r²SCAN molecular dynamics run on pristine Si(100) in the p(2×2) buckled-dimer reconstruction after an uptake of 5.1 HF nm⁻², recoil ejection of F from the surface, outermost F atom with 1 F-Si bond to the surface, recoil along the outward surface normal, 1.18 nm² cell, 0 K (remark: this method missed its lab check on differences between elements' cohesive energies) finished: threshold energy for recoil ejection = 7.66 eV, threshold recoil energy normalized to the frozen-atom removal energy = 1.23
r²SCAN molecular dynamics run on initially bare monoclinic HfO2(-111), then modified (O replaced by 2 Cl: 0.8 per nm²), recoil ejection of Cl from the surface, Cl atom 0.20 Å below the topmost atom, with 2 Cl-Hf bonds to the surface, recoil along the outward surface normal, 1.31 nm² cell, 0 K (remark: not checked against measurements; the fragment may still share charge with the slab where its flight was stopped) finished: threshold energy for recoil ejection = 6.40 eV, threshold recoil energy normalized to the frozen-atom removal energy = 1.12
r²SCAN molecular dynamics run on rearranged form of bare β-Si3N4(0001), recoil ejection of N from the surface, outermost N atom with 2 N-Si bonds to the surface, recoil along the outward surface normal, 1.50 nm² cell, 0 K (remark: not checked against measurements) finished: threshold energy for recoil ejection = 8.59 eV, threshold recoil energy normalized to the frozen-atom removal energy = 1.15
r²SCAN molecular dynamics run on bare α-quartz SiO2(0001), closed by siloxane bridges, recoil ejection of O from the surface, kick along the outward normal to the O atom, which has 2 O-Si bonds to the surface and is outermost, 1.44 nm² cell at 0 K (remark: not checked against measurements) finished: threshold energy for recoil ejection = 10.2 eV, threshold recoil energy normalized to the frozen-atom removal energy = 1.13
r²SCAN molecular dynamics run on surface obtained by adding 3.6 H atoms per nm² to bare Mo(110), recoil ejection of Mo from the surface, kick along the outward normal to the Mo atom, which has 10 Mo-Mo and 1 Mo-H bonds to the surface and lies 1.07 Å below the highest atom, 0.84 nm² cell at 0 K (remark: this method missed its lab check on differences between elements' cohesive energies; it passes close to another atom) finished: threshold energy for recoil ejection = 7.86 eV, threshold recoil energy normalized to the frozen-atom removal energy = 1.05
r²SCAN molecular dynamics run on fluorinated α-Al2O3(0001), with 15.3 bridging F per nm², recoil ejection of AlF from the surface, kick along the outward normal to the group AlF as a whole with ligands that it shared with its neighbours, which has 3 Al-O, 2 Al-F and 1 F-Al bonds to the surface and whose Al lies 0.84 Å below the highest atom, 1.37 nm² cell at 0 K (remark: not checked against measurements; may be off, as the trajectory didn't conserve energy well; it probably has to squeeze past another atom; the threshold for a recoil of one of its atoms alone could be quite different) finished: threshold recoil energy (at which the Al leaves as AlF3) = 7.06 eV
r²SCAN molecular dynamics run on Si0.5Ge0.5(100)-(2×1), with one H on each dimer atom, then modified (added HCl: 1.6 per nm²), recoil ejection of SiH2 from the surface, kick along the outward normal to the group SiH2 as a whole, which has 1 Si-Si and 1 Si-Ge bonds to the surface and whose Si lies 1.87 Å below the highest atom, 1.22 nm² cell at 0 K (remark: not checked against measurements; the threshold for a recoil of one of its atoms alone could be quite different) finished: threshold energy for recoil ejection = 5.53 eV, threshold recoil energy normalized to the frozen-atom removal energy = 1.12
r²SCAN molecular dynamics run on bare Cu(110), recoil ejection of Cu from the surface, kick 25° from the outward normal at a random open azimuth to the Cu atom, which has 7 Cu-Cu bonds to the surface and is outermost, 0.72 nm² cell at 0 K (remark: this method missed its lab check on differences between elements' cohesive energies) finished: threshold energy for recoil ejection = 6.43 eV, threshold recoil energy normalized to the frozen-atom removal energy = 1.52